Simulation summary

Q: What does r2SCAN give for Li2KCs3Sb2 (space group Pm, no. 6)?
A: The mixing enthalpy with respect to Cmcm K2LiSb and Cmcm Cs2LiSb is 9.893 meV/atom.